Simulation summary

When W2Co3Pt4(110) surface in C2/m (10.3-Å-thick slab) is calculated with HSE06, the magnetic moment is 0.54 μ_B/atom.